First-principles data

Crystal; Space group; Functional; Atomic volume [Å^3/atom]
SrZrF₆; Fm3̄m, No. 225; SevenNet-0+D3(BJ) (machine-learned potential); 21.9